DFT results

TASK on r2SCAN+rVV10 geometries predicts that 2H-MoSe2 (P63/mmc) with Re on 2% of the Mo sites (3.2×10²⁰ cm⁻³) (bulk layered crystal, periodic array of neutral dopants, at the undoped r2SCAN+rVV10 lattice, no spin-orbit coupling) (remark: not checked against measurements; its carriers are neither clearly free nor bound) has a shift of the valence band edge on doping (aligned at the host's cores) of -0.017 eV, a spectral weight kept by the valence band edge of 99 %, a share of the valence band edge on Re of 1.0 % and a spin splitting of the valence band edge (minority minus majority) of 0.015 eV. TASK on r2SCAN geometries predicts that β-Ga2O3 (space group C2/m) doped with 3.2×10²¹ cm⁻³ Si (8.33% substitution on the Ga sublattice) (periodic neutral impurity centers, 4 O in the first coordination shell, pristine r2SCAN lattice vectors, non-SOC calculation) (remark: not checked against measurements) has a shift of the valence band edge on doping (aligned at the host's cores) of -0.089 eV, a spectral weight kept by the valence band edge of 86 %, a share of the valence band edge on Si of 0.2 %, a shift of the conduction band edge on doping (aligned at the host's cores) of -0.171 eV, a spectral weight kept by the conduction band edge of 98 % and a share of the conduction band edge on Si of 2.2 %. HSE06 on r2SCAN geometries predicts that GaAs (F-43m) at a substitutional Zn doping level of 8.1×10²⁰ cm⁻³ (Ga-site dopant fraction x = 3.7%) (periodic neutral impurities, r2SCAN lattice of the undoped host, spin-orbit coupling neglected) (remark: not checked against measurements) has a shift of the valence band edge on doping (aligned at the host's cores) of 0.122 eV, a spectral weight kept by the valence band edge of 97 %, a share of the valence band edge on Zn of 2.1 %, a shift of the conduction band edge on doping (aligned at the host's cores) of 0.063 eV, a spectral weight kept by the conduction band edge of 97 % and a share of the conduction band edge on Zn of 0.4 %. r2SCAN gives In2O3 (Ia-3) with Al on 6.25% of the In sites (1.9×10²¹ cm⁻³) (periodic array of neutral dopants, site beside 6 O, at the undoped r2SCAN lattice, site symmetry -3, no spin-orbit coupling) (remark: not checked against measurements; another form is close in energy, and other methods may prefer it) a shift of the valence band edge on doping (aligned at the host's cores) of 0.042 eV, a spectral weight kept by the valence band edge of 88 %, a share of the valence band edge on Al of 0.1 %, a shift of the conduction band edge on doping (aligned at the host's cores) of 0.056 eV, a spectral weight kept by the conduction band edge of 100 % and a share of the conduction band edge on Al of 1.5 %.